Calculations on a Cl atom (bonded to Ta; one of 3 alike) of intact adsorbed TaCl5 on amorphous HfO2 with 6.7 F per nm² (coverage 0.84 per nm²) with PBEsol ΔSCF on r²SCAN+rVV10 geometries (remark: its lab check passed, but had no case like this; one small patch, and a learned potential made the glass; the surface is metastable, as it has a lower form) yield an EB(Cl 2p3/2) (adsorbate-free surface E_vac = 0, calibrated to one experimental line) of 205.49 eV. Calculations on a Cl atom (bonded to 3 Co of the surface; one of 3 alike) of reacted InCl3 (split into In (on Co) and 3 × Cl (on Co)) on clean Co(0001) (adsorbate coverage of 1.19 per nm²) with r²SCAN ΔSCF on r²SCAN+rVV10 geometries (remark: its lab check passed, but had no case like this; other products may be lower) yield a Cl 2p3/2 BE (vs. EF, one-point calibration to experiment) of 198.72 eV. With HSE06 ΔSCF on r²SCAN+rVV10 geometries, we obtain for a Cl atom (bonded to 3 Zr of the surface) of the adsorbed product of the step SiCl3* → SiCl2* + Cl* (earlier: Si2Cl6 dissociates at its bond to SiCl3; SiCl3 = trichlorosilyl) on bare monoclinic ZrO2(-111) (coverage 0.75 per nm²) (remark: its lab check passed, but had no case like this; the product may have lower forms) an EB(Cl 2p3/2) (adsorbate-free surface E_vac = 0, calibrated to one experimental line) of 204.30 eV. With HSE06 ΔSCF on r²SCAN+rVV10 geometries, we obtain for a Cl atom (in Cl3Si; bonded to Si) of the adsorbed product of the step SiCl3* → SiCl2* + Cl* (earlier: Si2Cl6 dissociates at its bond to SiCl3; SiCl3 = trichlorosilyl) on bare α-Al2O3(0001) (coverage 0.73 per nm²) (remark: its lab check passed, but had no case like this; the product may have lower forms) an EB(Cl 2p3/2) (adsorbate-free surface E_vac = 0, calibrated to one experimental line) of 204.06 eV.